First-principles data

Zr, (10-10)-oriented slab, ≈11 Å thick, Zr → Nb substitution at the outermost Zr sites; GGA-PBE; calculated band gap E_g 0.00 eV